DFT results

rhombohedral CaIn4MnS8 [R3m, rhombohedral]
functional: r²SCAN
states at the Fermi level: 0.007 per eV per atom

trigonal Al2NbTi3 [P-3m1, trigonal]
functional: r²SCAN
states at the Fermi level: 0.98 per eV per atom

orthorhombic AsEu2Na3Sb2Sr [Amm2, orthorhombic]
functional: r²SCAN+rVV10
states at the Fermi level: 0.015 per eV per atom

orthorhombic CoPt2Rh [Cmmm, orthorhombic]
functional: r²SCAN
states at the Fermi level: 0.91 per eV per atom